Computed values

thorium monoselenide (100) [Fm$\bar{3}$m] on a cadmium sulfide (100) [F$\bar{4}$3m] substrate was studied in r2SCAN+rVV10 with HSE06 band edges (remark: this method failed a lab check: a barrier's change between two metals on one substrate), where its n-type Schottky barrier equals -0.394 eV and its p-type Schottky barrier equals 2.50 eV.
Within r2SCAN+rVV10 with HSE06 band edges, dititanium oxide (0001) [P$\bar{3}$m1] on an yttrium oxyfluoride (0001) [R$\bar{3}$m] substrate (remark: this method failed a lab check: a barrier's change between two metals on one substrate) is found to have an n-type Schottky barrier of 1.61 eV and a p-type Schottky barrier of 5.05 eV.
Within r2SCAN+rVV10 with HSE06 band edges, MoSi$_{2}$N$_{4}$ monolayer supported on tungsten(110) (remark: this method failed a lab check: a barrier's change between two contacts, against spectra) is found to have an n-type Schottky barrier of 0.460 eV and a p-type Schottky barrier of 1.92 eV.
Within r2SCAN+rVV10 with HSE06 band edges, NdHg(110) [Pm$\bar{3}$m] on an iron monosilicide (110) [P2$_{1}$3] substrate (remark: this method failed a lab check: a barrier's change between two metals on one substrate; 4f levels left out) is found to have an n-type Schottky barrier of 0.797 eV and a p-type Schottky barrier of 0.659 eV.
Within r2SCAN+rVV10 with HSE06 band edges, NbIr(101) [P4/mmm] on a germanium selenide (100) [Pnma] substrate (remark: this method failed a lab check: a barrier's change between two metals on one substrate) is found to have an n-type Schottky barrier of 0.388 eV and a p-type Schottky barrier of 0.944 eV.
tantalum nitride (11$\bar{2}$0) [P$\bar{6}$2m] on an indium phosphide (100) [F$\bar{4}$3m] substrate was studied in r2SCAN+rVV10 with HSE06 band edges (remark: this method failed a lab check: a barrier's change between two metals on one substrate), where its n-type Schottky barrier equals 0.814 eV and its p-type Schottky barrier equals 0.568 eV.
Within r2SCAN+rVV10 with HSE06 band edges, titanium nitride (100) [Fm$\bar{3}$m] on a rubidium pentasulfide (001) [P2$_{1}$2$_{1}$2$_{1}$] substrate (remark: this method failed a lab check: a barrier's change between two metals on one substrate) is found to have an n-type Schottky barrier of 1.66 eV and a p-type Schottky barrier of 1.09 eV.
aluminum(111) [Fm$\bar{3}$m] on a BaMg$_{2}$P$_{2}$(0001) [P$\bar{3}$m1] substrate was studied in r2SCAN+rVV10 with HSE06 band edges (remark: this method failed a lab check: a barrier's change between two metals on one substrate), where its n-type Schottky barrier equals 0.417 eV and its p-type Schottky barrier equals 1.34 eV.
Within r2SCAN+rVV10 with HSE06 band edges, molybdenum mononitride (11$\bar{2}$0) [P6$_{3}$mc] on a niobium pentoxide (100) [C2/c] substrate (remark: this method failed a lab check: a barrier's change between two metals on one substrate) is found to have an n-type Schottky barrier of 0.560 eV and a p-type Schottky barrier of 3.55 eV.
copper germanium telluride (010) [Imm2] on a zinc pyrovanadate (110) [C2/m] substrate was studied in r2SCAN+rVV10 with HSE06 band edges (remark: this method failed a lab check: a barrier's change between two metals on one substrate), where its n-type Schottky barrier equals 0.274 eV and its p-type Schottky barrier equals 3.18 eV.
As measured, ErSi on Si has a Schottky barrier for electrons of 0.28 eV (film, to inversion layer on p-type Si) and a Schottky barrier for holes of 0.84 eV (p-type substrate). the erbium monosilicide/silicon(110) metal-semiconductor junction was studied in r2SCAN with HSE06 band edges (remark: 4f levels left out), where its n-type Schottky barrier equals 0.512 eV and its p-type Schottky barrier equals 0.607 eV.
Within r2SCAN+rVV10 with HSE06 band edges, C2/m CuAl(11-2) on F-43m ScPdSb(110) (remark: this method failed a lab check: a barrier's change between two metals on one substrate) is found to have an n-type Schottky barrier of 0.325 eV and a p-type Schottky barrier of 0.0748 eV.
Cmcm Y3Ge4(001) on P63/mmc MnTe(0001) was studied in r2SCAN+rVV10 with HSE06 band edges (remark: this method failed a lab check: a barrier's change between two metals on one substrate), where its n-type Schottky barrier equals 0.208 eV and its p-type Schottky barrier equals 0.857 eV.
Within r2SCAN+rVV10 with HSE06 band edges, a film of rhodium(001) on orthorhombic perovskite-type lanthanum indate (100) is found to have an n-type Schottky barrier of 1.75 eV.
niobium nitride (100) [Fm$\bar{3}$m] on a cesium azide (112) [I4/mcm] substrate was studied in r2SCAN+rVV10 with HSE06 band edges (remark: this method failed a lab check: a barrier's change between two metals on one substrate), where its n-type Schottky barrier equals 1.14 eV and its p-type Schottky barrier equals 4.27 eV.
MoSSe monolayer (Se side down) supported on zirconium(10$\bar{1}$0) was studied in r2SCAN+rVV10 with HSE06 band edges (remark: this method failed a lab check: a barrier's change between two contacts, against spectra), where its n-type Schottky barrier equals 0.794 eV and its p-type Schottky barrier equals 1.15 eV.
the molybdenum/SiGe(001) metal-semiconductor junction was studied in r2SCAN with HSE06 band edges (remark: this method failed a lab check: a barrier's change between two nitrides or other such compounds on Si or Ge), where its n-type Schottky barrier equals 0.727 eV and its p-type Schottky barrier equals 0.307 eV.
In the lab, Ir on Si shows a Schottky barrier for electrons of 0.77 eV (300 K, n-type, highest reported value) and a Schottky barrier for holes of 0.25 eV ((001) face, laterally homogeneous, image-force corrected, I/V). the iridium/silicon(001) metal-semiconductor junction was studied in r2SCAN with HSE06 band edges (remark: this method failed a lab check: a barrier's change between two nitrides or other such compounds on Si or Ge), where its n-type Schottky barrier equals 0.618 eV and its p-type Schottky barrier equals 0.501 eV.
Within r2SCAN+rVV10 with HSE06 band edges, ruthenium aluminide (100) [Pm$\bar{3}$m] on a lead zirconate (001) [Pbam] substrate (remark: this method failed a lab check: a barrier's change between two metals on one substrate) is found to have an n-type Schottky barrier of 1.55 eV and a p-type Schottky barrier of 1.99 eV.
Within r2SCAN+rVV10 with HSE06 band edges, Fd-3m YNi2(111) on P-4m2 CdZnTe2(100) [zincblende (110)] (remark: this method failed a lab check: a barrier's change between two metals on one substrate) is found to have an n-type Schottky barrier of 0.780 eV and a p-type Schottky barrier of 0.749 eV.
the NiGa/indium phosphide (001) metal-semiconductor junction was studied in r2SCAN with HSE06 band edges (remark: this method failed a lab check: a barrier's change between two contacts on one III–V crystal; this method failed a lab check: a barrier's change between two nitrides or other such compounds on Si or Ge), where its n-type Schottky barrier equals 0.430 eV and its p-type Schottky barrier equals 0.906 eV.
Nb$_{2}$B$_{3}$(010) [Cmcm] on a cadmium sulfide (10$\bar{1}$0) [P6$_{3}$mc] substrate was studied in r2SCAN+rVV10 with HSE06 band edges (remark: this method failed a lab check: a barrier's change between two metals on one substrate), where its n-type Schottky barrier equals 0.0612 eV and its p-type Schottky barrier equals 2.13 eV.
Within r2SCAN+rVV10 with HSE06 band edges, nickel germanide (001) [Pnma] on a 4H silicon carbide (11$\bar{2}$0) substrate (remark: this method failed a lab check: a barrier's change between two metals on one substrate) is found to have an n-type Schottky barrier of 1.32 eV and a p-type Schottky barrier of 1.82 eV.
Within r2SCAN+rVV10 with HSE06 band edges, molybdenum disilicide (001) [I4/mmm] on a Ca$_{3}$AsN(001) [Pnma] substrate, lattice match 2 (remark: this method failed a lab check: a barrier's change between two metals on one substrate) is found to have an n-type Schottky barrier of 1.54 eV and a p-type Schottky barrier of 0.0909 eV.